First-principles data

Compound	Space group	Theory	λ at the reflectance dip [nm]	dip reflectance [%]
Ba2CaPd4In3	P-4m2	r2SCAN	470	36
Sc5NS4	I4/mmm	r2SCAN	440	9
PdCa2Ge2	C2/m	r2SCAN	680	38
CoCeGe	P4/nmm	r2SCAN	460	38